| compound | space group | case | method | remark | defect–defect interaction energy (negative if attractive) [eV] |
|---|---|---|---|---|---|
| Mg4Cd4S2AsTe5 | C2 | far pair | PET-OMat-S (machine-learned potential) | - | 0.604 |
| Mo4MgAl19 | P1 | near pair | PET-OMat-S (machine-learned potential) | - | 0.065 |
| Ti17Sn | Cmme | distant pair | SevenNet-l3i5 (machine-learned potential) | - | 0.001 |
| Na10Pd5S9O | P1 | far pair | OFR2 | doubtful: it includes the strain energy of another functional's geometry | -0.044 |
| NbSi7N8O4 | P1 | middle pair | HISS | doubtful: it includes the strain energy of another functional's geometry | -0.388 |
| Sr4Pt2Cu6PbAs7 | Cm | distant pair | HSE12s | doubtful: it includes the strain energy of another functional's geometry | 0.164 |
| Y8SbB18 | R3m | mid pair | PBEsol | doubtful | 0.613 |
| Mg11MnB4N12 | Amm2 | far pair | SevenNet-l3i5 (machine-learned potential) | doubtful: the cell, or its vacuum, may be too small for this result | 0.119 |